Simulation summary

Crystal, Symmetry, System, Method, Remark, Result
TaPd9Ga2, I4/mmm, -, MACE-MPA-0 (machine-learned potential), -, formation energy -0.51 eV/atom
GaSF, -, "Cd substituting for Ga (Cd_{Ga}) in a sheet, 1 of 12 replaced", HISS, -, calculated widest DOS gap near the Fermi level EF 4.466 eV; total spin moment per cell 1 Bohr magnetons; largest single-site spin moment (m_max) 0.294 Bohr magnetons
cubic BaSnO3, Pm-3m, "Ta substituting for Ba, 1 in 7", DFT-r2SCAN, doubtful: the result may have an error that comes from the set-up or the analysis, mean dopant–neighbour distance over the 12 closest atoms 2.748 angstrom
RhNiCu4, P4/mmm, -, DFT-PBEsol, -, calculated band gap 0.00 eV